Computed values

Compound & Case & Functional & Remark & Isotropic part of the C-13 hyperfine tensor on the atom with the most spin, charge state -1 [MHz] \\
\hline
interstitial O near the interface of SiO2 on the polar faces of 4H-SiC & 0.3 Å into the 4H-SiC from interface 1, the Si face, (0001), of 4H-SiC against SiO2, bonded to 1 C + 1 Si at charge 0, bonded to 2 Si at charge -2 & hybrid DFT (HSE06) & one site in one model; its rebonding leaves an atom further out short of a bond; this method missed its lab check & 98.7 \\